DFT results

## Y3Pd7Au2 (space group I4/mmm)
DFT-r2SCAN results
bulk elastic modulus: 135 GPa

## Ge7O16Ti (space group P2)
Boltzmann equation in the hybrid HSE06 results
κC/(κP + κC) at 300 K (phonon BTE, HSE06): 4.07 %
ratio of maximum to minimum directional lattice thermal conductivity at 300 K from the Boltzmann transport equation with HSE06: 1.30
κL along the lowest-κL direction (HSE06, 300 K): 16.3 W/m·K
mode-averaged relative phonon linewidth ⟨Γ/ω⟩ (HSE06 + BTE, 300 K): 1.06 %
mean phonon thermal conductivity at 300 K from Boltzmann transport with the HSE06 hybrid functional: 18.64 W/m·K